Computed values

According to HSE, YScB₄ [Pmma] ((2,2) superlattice) (remark: doubtful: it includes the strain energy of another functional's geometry) has an E_form of -0.74 eV/atom. At the PET-OMAD-S (machine-learned potential) level, AgScGeS₄ [I-4] shows an E_form of -0.76 eV/atom.